MgIn3 (space group Fmmm) by r²SCAN+SOC -> density of electronic states g(E) within roughly 0.4 eV on either side of the Fermi level 0.383 states/eV per atom
monoclinic Hf₂PTe₂ (space group #12) by PBEsol -> density of electronic states g(E) within roughly 0.4 eV on either side of the Fermi level 0.327 states/eV per atom